Computed values

In experiments on Fe0.6Ni0.4 (alloy, Fm-3m), the ordered moment is 2.44 μB (polycrystal, for Fe, 298 K, disordered, neutron scattering). r2SCAN predicts that Fe3Ni2 (I4/mmm) has a density of states within about 0.2 eV of the Fermi energy of 0.660 states/eV per atom, a spin polarization around the Fermi energy of -61.24 % and a highest spin moment of any atom of 2.923 μB.